According to vdW-DF3-opt2, the (100) CaRu2GeAs surface in I4mm, tetragonal (4.2 Å thick layer) has an electron work function of 4.5 eV.

According to HSE12s, the (110) PtPd5Ag4 surface in P4/mmm, tetragonal (3.9 Å thick layer) has an electron work function of 4.7 eV.

According to PBEsol, the (001) CaFeGe2O6 surface in C2/c, monoclinic (7.8 Å thick layer) has an electron work function of 3.5 eV.

According to rMS-RPBEl, the (010) surface of K2N2F in C2/m (7.6 Å film) has an electron work function of 1.1 eV.

According to rVV10+SOC, the (001) orthorhombic UB2C surface (4.1 Å thick layer) has an electron work function of 4.6 eV.

According to HSE06, a thin (010)-oriented layer of TiPt2 (thickness: approx. 8 Å) has an electron work function of 4.5 eV.

According to LDA, the (110) CuAu2Te4 surface in C2/m, monoclinic (7.9 Å thick layer) has an electron work function of 5.1 eV.

According to r²SCAN, the (100) CaPt2AlGe surface in P4/nmm, tetragonal (6.1 Å thick layer) has an electron work function of 4.0 eV.

At the HSE06 level, the (10-10) LaNi2In surface in P63/mmc, hexagonal (11.5 Å thick layer) shows an electron work function of 3.3 eV.

At the r²SCAN+D3(BJ) level, the (10-10) ordered YPt2In0.5Ga0.5 surface in P-3m1, trigonal (7.7 Å thick layer) shows an electron work function of 3.8 eV.

At the r²SCAN+SOC level, the (001) Ti2Ru surface in Cmcm, orthorhombic (11.0 Å thick layer) shows an electron work function of 4.5 eV.

At the HSE06 level, a thin (110)-oriented layer of ZnAl3 (approx. thickness: 8 Å, orientation: {100} (parent cubic basis)) (remark: doubtful) shows an electron work function of 4.5 eV.

At the HSE06 level, the (11-20) HgAs2 surface in P-3m1, trigonal (5.5 Å thick layer) shows an electron work function of 4.3 eV.

At the LDA level, a thin (010)-oriented layer of LiFePb2O6 (roughly 8 angstroms thick, using the ordered phase's crystallographic axes, outermost lead atoms replaced by hafnium) shows an electron work function of 5.3 eV.

At the r²SCAN level, the (010) Y4Co4Ga surface in C2/m, monoclinic (8.0 Å thick layer) shows an electron work function of 3.2 eV.

At the r²SCAN+SOC level, the (010) surface of Pt6Ge3Si in Amm2 (7.0 Å film) shows an electron work function of 4.9 eV.